Computed values

Crystal  Case  Functional  Remark  Mean reaction energy between zero coverage and this coverage [eV]
N-covered Al(110) at a coverage of 2.2 N atoms/nm², starting from the clean surface  reaction N(g) → N(surface), periodic surface cell, 0.90 nm² in area  rev-vdW-DF2//r2SCAN+rVV10  r2SCAN+rVV10 missed its lab check; a rebuilt layer, which a real surface needn't reach  -6.64